Formula, System, Method, Remark, Solute segregation energy from the preferred site in bulk molybdenum (negative for binding) [eV]
W diffusion along the Σ11 (113)[1-10] symmetric tilt grain boundary in bcc Mo, -, r²SCAN, this method missed its lab check, 0.01
O diffusion along the coincidence interface of Mo(110) with N-terminated WC-type TaN(0001), "15:14 heterointerface supercell, azimuthal angle 0.4°, misfit strain of 1.4% and -0.7% accommodated in TaN", GGA-PBEsol, "the same calculation in r2SCAN missed its lab check; an idealized interface; metastable, as the host can rebuild around the defect", -2.16